a-Y₂O₃, reaction Y-O + H2 → Y-H + H-O of one molecule with one Y-O bond, reacting Y–O bond of 2.32 Å, one selected for a low-lying TS, attacked Y 6-fold coordinated by O, leaving O with 3 Y neighbours at 96° and 131° to the bond, molecule not yet present
functional: r2SCAN+rVV10
remark: a learned potential made the glass
partial charge of the attacked yttrium from Bader analysis: 2.19 e
Bader effective charge of the departing O atom: -1.45 e